Calculated properties

A Be–vacancy defect pair (Be_Ga–V_N) in wurtzite GaN (space group P6₃mc, #186) (charge +1, spin 1/2, about C3v symmetry, nucleus: Ga with 4 N at 1.93 to 1.98 Å, 3.08 Å from the atom with the most spin, mean of 6 alike) was studied in HSE06 (remark: this charge is never the stable one; rough, as it's sensitive to the k-mesh; the isotropic part lacks core polarization), where its Fermi contact term for ⁶⁹Ga equals 24.3 MHz and its b(⁶⁹Ga) (axial hf term, A∥ = a + 2b) equals 1.41 MHz.

Within r2SCAN on HSE06 geometries, a Hf–vacancy defect pair (Hf_Ga–V_Ga) in beta-Ga₂O₃ (charge 0, spin 1, on the Ga site with 4 O at a mean 1.84 Å and the Ga site with 4 O at a mean 1.84 Å, about C2h symmetry, nucleus: Ga with 4 O at 1.82 to 1.86 Å, 4.28 Å from the atom with the most spin, mean of 2 alike) (remark: the isotropic part lacks core polarization; in a test radical the isotropic part was over 25% off the all-electron value) is found to have a Fermi contact term for ⁶⁹Ga of -2.89 MHz and a b(⁶⁹Ga) (axial hf term, A∥ = a + 2b) of 0.14 MHz.

An O–vacancy defect pair (O_P–V_Ga) in cubic GaP (charge 0, spin 1, about C3v symmetry, nucleus: Ga with 4 P at 2.36 to 2.37 Å, 4.6 Å from the atom with the most spin, mean of 6 alike) was studied in HSE06 (remark: the isotropic part lacks core polarization), where its Fermi contact term for ⁶⁹Ga equals -4.37 MHz and its b(⁶⁹Ga) (axial hf term, A∥ = a + 2b) equals -0.12 MHz.

Within r2SCAN on HSE06 geometries, a Ga–H defect pair (Ga_As–Hᵢ) in zinc-blende GaAs (space group F4̄3m, #216) (charge 0, spin 1/2, about Cs symmetry, nucleus: Ga with 1 H at 1.69 Å and 3 Ga at 2.37 to 2.57 Å, part of the defect and with the most spin) (remark: the isotropic part lacks core polarization; in a test radical the isotropic part was over 25% off the all-electron value) is found to have a Fermi contact term for ⁶⁹Ga of -86.0 MHz and a b(⁶⁹Ga) (axial hf term, A∥ = a + 2b) of 74.9 MHz.